DFT results

Calculations on a silver substitutional on silicon (AgSi) in β-silicon carbide (total magnetic moment 2 μB for q = +1 and 3 μB for q = 0) with r²SCAN + one-dimensional multiphonon theory with HSE06 coupling (remark: the carrier changes its orbital on the way; from an extrapolated curve; such values missed their lab check badly, and real capture can be far faster) yield a σ_p (direct multiphonon, 300 K, q = 0) of 1.7e-15 cm².
Calculations on a gold–gallium defect pair (AuSi–GaSi) in silicon (Si) (total magnetic moment 1 μB for q = +1 and 2 μB for q = 0) with HSE06 + one-dimensional multiphonon theory (remark: the spin is unsure; from an extrapolated curve; such values missed their lab check badly, and real capture can be far faster) yield a σ_p (direct multiphonon, 300 K, q = 0) of 9.1e-15 cm², a σ_p (direct multiphonon, 150 K, q = 0) of 3.7e-15 cm², a σ_p (direct multiphonon, 450 K, q = 0) of 1.3e-14 cm², a direct multiphonon hole capture coefficient at 300 K for the defect in charge state 0 of 1.4e-07 cm³/s and a local Arrhenius activation energy of the cross-section for capturing a hole at charge 0, near 300 K of 0.03 eV.
With DD-r²SCAN + one-dimensional multiphonon theory with HSE06 coupling, we obtain for a chlorine substitutional on oxygen (ClO) in m-zirconia (O site, CN = 3 (Zr), d_avg = 2.09 Å, M = 1 μB (q = 0), 0 μB (q = -1)) (remark: a lower electronic state was found; near or past the s-wave limit, so it only shows fast capture; such values missed their lab check badly, and real capture can be far faster) an electron-capture cross section of the 0 charge state at 300 K, direct multiphonon process of 8.3e-14 cm².
With DD-r²SCAN + one-dimensional multiphonon theory with HSE06 coupling, we obtain for a gold substitutional on aluminum (AuAl) in α-alumina (total magnetic moment 1 μB for q = +1 and 2 μB for q = 0) (remark: from an extrapolated curve; other routes probably dominate; depends on where the coupling is taken; such values missed their lab check badly, and real capture can be far faster) a σ_p (direct multiphonon, 300 K, q = 0) of 1.4e-23 cm².
With HISS + one-dimensional multiphonon theory with HSE06 coupling, we obtain for a carbon–hafnium defect pair (CSi–HfSi) in beta-silicon nitride (P63/m, no. 176) (total magnetic moment 1 μB for q = -1 and 0 μB for q = -2) (remark: it has rearranged away from the named sites; the carrier changes its orbital on the way; one vibration describes it poorly; from an extrapolated curve; other routes probably dominate; such values missed their lab check badly, and real capture can be far faster) a σ_p (direct multiphonon, 300 K, q = -2) of 9.9e-15 cm².
With HSE06 + one-dimensional multiphonon theory, we obtain for a magnesium substitutional on tin (MgSn) in rutile tin dioxide (P42/mnm, no. 136) (total magnetic moment 1 μB for q = -1 and 0 μB for q = -2) (remark: other routes probably dominate; such values missed their lab check badly, and real capture can be far faster) an electron-capture cross section of the -1 charge state at 300 K, direct multiphonon process of 1.9e-21 cm², an electron-capture cross section of the -1 charge state at 150 K, direct multiphonon process of 6.4e-22 cm², an electron-capture cross section of the -1 charge state at 450 K, direct multiphonon process of 2.9e-21 cm², a C_n (300 K, direct multiphonon capture, defect charge q = -1 before capture) of 4.6e-14 cm³/s and a thermal activation energy of σ_n near 300 K, electron capture at q = -1 of 0.03 eV.
With r²SCAN + one-dimensional multiphonon theory with HSE06 coupling, we obtain for Fe on Ga's site next to In on Ga's site in wurtzite GaN (P63mc) (net spin 4 μB at charge +1 and 5 μB at charge 0) (remark: such values missed their lab check badly, and real capture can be far faster) a σ_p (direct multiphonon, 300 K, q = 0) of 4.7e-15 cm².
With DD-r²SCAN + one-dimensional multiphonon theory with HSE06 coupling, we obtain for an iridium substitutional on titanium (IrTi) in rutile titanium dioxide (P42/mnm, no. 136) (total magnetic moment 1 μB for q = 0 and 0 μB for q = -1) (remark: depends on the cell's size; the host also self-traps holes; other routes probably dominate; such values missed their lab check badly, and real capture can be far faster) a σ_p (direct multiphonon, 300 K, q = -1) of 1.1e-20 cm².
With r²SCAN + one-dimensional multiphonon theory with HSE06 coupling, we obtain for a germanium substitutional on hafnium (GeHf) in ordered Hf0.5Zr0.5O2 (Pc, no. 7) (total magnetic moment 1 μB for q = -1 and 0 μB for q = -2) (remark: one charge is never the lowest (negative U); such values missed their lab check badly, and real capture can be far faster) an electron-capture cross section of the -1 charge state at 300 K, direct multiphonon process of 7.2e-18 cm².
With DD-r²SCAN + one-dimensional multiphonon theory with HSE06 coupling, we obtain for Si on As's site next to a vacancy of As in zinc-blende GaAs (F-43m) (net spin 0 μB at charge 0 and 1 μB at charge -1) (remark: one charge is never the lowest (negative U); such values missed their lab check badly, and real capture can be far faster) an electron-capture cross section of the 0 charge state at 300 K, direct multiphonon process of 8.6e-16 cm².
With HISS + one-dimensional multiphonon theory with HSE06 coupling, we obtain for a titanium–hydrogen defect pair (Ti_{Hf}–H_{i}) in monoclinic hafnium oxide (N↑ − N↓ equivalent to 1 μB at q = 0 and 0 μB at q = -1, higher-lying local minimum at q = 0) (remark: one charge is never the lowest (negative U); a lower electronic state was found; one vibration describes it poorly; the host also self-traps holes; other routes probably dominate; such values missed their lab check badly, and real capture can be far faster) a σ_p (direct multiphonon, 300 K, q = -1) of 4.7e-19 cm².
Calculations on a tellurium substitutional on oxygen (TeO) in c-indium oxide (N↑ − N↓ equivalent to 0 μB at q = +6 and 1 μB at q = +5, higher-lying local minimum at q = +6) with HISS + one-dimensional multiphonon theory with HSE06 coupling (remark: it has rearranged away from the named sites; a lower state was found; one charge is never the lowest (negative U); an unsure charge correction; one vibration describes it poorly; from an extrapolated curve; other routes probably dominate; such values missed their lab check badly, and real capture can be far faster) yield an electron-capture cross section of the +6 charge state at 300 K, direct multiphonon process of 6.5e-16 cm².